Formula & Symmetry & Case & Theory & Result \\
\hline
B20 RuGe & - & Sn at the Ge position, on 1 of 16 sublattice sites & r²SCAN & a 4.877 Å; average of the 13 shortest interatomic distances from the doping site 2.853 Å; volumetric strain based on volume per atom 1.397 % \\
WTiO₄ & #119 & F at the O position (next to 2 Ti and 1 W), x_F = 5% & r²SCAN & a 3.908 Å; cell length c 8.843 Å; average of the 3 shortest interatomic distances from the doping site 2.144 Å; volumetric strain based on volume per atom 2.929 % \\
Ga₆Al₂NP₇ & #6 & - & r²SCAN & a 9.234 Å; b 3.785 Å; cell length c 9.256 Å \\
SrSiAs2 & - & (110) film, about 10 Å thick (on the ordered crystal's own axes) & PBEsol & a 6.375 Å; b 6.375 Å; ⟨d_NN⟩ 2.497 Å; thickness d from the bottommost to the topmost atom 8.804 Å \\
CsNa₂F₃ & #71 & - & PBEsol & a 3.878 Å; b 4.568 Å; cell length c 11.71 Å \\
magnesium metasilicate post-perovskite & #63 & Br at the O position (site 2 of 2), on 1 of 36 sublattice sites & r²SCAN & a 2.728 Å; b 9.300 Å; cell length c 6.757 Å; average of the 2 shortest interatomic distances from the doping site 2.309 Å; volumetric strain based on volume per atom 5.487 % \\
Y₃Sb₂Se & #164 & S at the Se position, on 1 of 4 sublattice sites & r²SCAN & a 4.282 Å; cell length c 10.45 Å; average of the 6 shortest interatomic distances from the doping site 2.916 Å; volumetric strain based on volume per atom -0.917 % \\
ScAuAgGa & - & thin film exposing the (110) face, ~9 Å thick & PBEsol & a 4.595 Å; b 6.498 Å; ⟨d_NN⟩ 2.694 Å; thickness d from the bottommost to the topmost atom 8.089 Å \\
Hf4S3Se3Te2 & Cm & As substituting for Se (site 2 of 3), 1 in 6 & r2SCAN+D3(BJ) & a 26.14 Å; b 3.727 Å; cell length c 6.483 Å; average of the 3 shortest interatomic distances from the doping site 2.619 Å; volumetric strain based on volume per atom -0.678 % \\
gamma-InSe & R3m & Ga substituting for Se (site 2 of 2), 1 in 14 & r2SCAN+D3(BJ) & a 4.077 Å; cell length c 24.68 Å; average of the 3 shortest interatomic distances from the doping site 2.613 Å; volumetric strain based on volume per atom -0.120 % \\
SrMgSe₂ & #166 & - & HSE06 & a 4.150 Å; cell length c 20.34 Å; ρ 4.431 g/cm3; ⟨d_NN⟩ 2.876 Å; separation of the closest pair of atoms 2.811 Å \\
Cu₃AsS₄ & #121 & P at the As position, on 1 of 4 sublattice sites & r²SCAN & a 5.244 Å; cell length c 10.41 Å; average of the 4 shortest interatomic distances from the doping site 2.105 Å; volumetric strain based on volume per atom -1.280 % \\